Computed values

According to r2SCAN meta-GGA, ScTi3C4 in Cmmm has a calculated energy gap of 0.00 eV. According to HSE06 hybrid DFT, HgCd3Sb3As2P3 in P1 has a calculated energy gap of 0.52 eV.